Computed values

PdZn8In7P8S8 (R3m) by B3LYP → density 4.26 g/cc, formation energy with respect to competing phases 127 meV atom⁻¹
ZrNb₅C₅ (C2/m, monoclinic) by DFT-r2SCAN → density 7.47 g/cc, formation energy with respect to competing phases 48 meV atom⁻¹, cohesion energy 7.60 eV/atom, electronic DOS g(EF) 0.33 per eV per atom